Cu₂HfMgS₄ [P3̄m1]
functional: MACE-MPA-0 (machine-learned potential)
c11: 65.33 GPa
c12: 40.11 GPa
c13: 62.29 GPa
c33: 210.2 GPa
c44: -1.87 GPa